DFT (LDA) gives the (10-10) surface of Sc3IrRh2Sn3 (P-62m) (19.2 Å film) a DOS within ~0.2 eV of E$_{F}$ of 0.704 states/eV per atom.

HSE06+D3(BJ) gives a sheet of Nb2TiSe6 (C2/m) (2 layers) a DOS within ~0.2 eV of E$_{F}$ of 0.459 states/eV per atom.

DFT (LDA) gives a (110) thin film of CuNi$_{2}$Sb (≈10 Å thick, Cu → Au substitution at the outermost Cu sites) a DOS within ~0.2 eV of E$_{F}$ of 0.622 states/eV per atom.

r2SCAN+SOC gives the (001) surface of Sc3GeTe2 (Fddd) (18.0 Å film) a DOS within ~0.2 eV of E$_{F}$ of 0.448 states/eV per atom.

r2SCAN+D3(BJ) gives a 2D form of In$_{2}$Sb$_{2}$Se$_{3}$Te$_{3}$ (P1) (number of layers: 1) a DOS within ~0.2 eV of E$_{F}$ of 0.321 states/eV per atom.

DFT-PBEsol predicts that the (001) surface plane of Zr$_{4}$ScN$_{4}$ (I4/m) (film thickness 6.8 Å) has a DOS within ~0.2 eV of E$_{F}$ of 0.424 states/eV per atom.

DFT (r2SCAN) gives Rh$_{2}$Cr$_{2}$C (R-3m) a DOS within ~0.2 eV of E$_{F}$ of 0.842 states/eV per atom.

DFT (r2SCAN) predicts that the (11-20) surface plane of NiIr$_{3}$ (P-6m2) (film thickness 8.1 Å) has a DOS within ~0.2 eV of E$_{F}$ of 1.240 states/eV per atom.